Rb3SbAs6 (space group R3, rhombohedral) by the Wannier-Mott model (on r²SCAN's masses and permittivity) -> excitonic binding energy EB from the Mott–Wannier model 0.197 eV, Wannier exciton Bohr radius aX 7.9 angstrom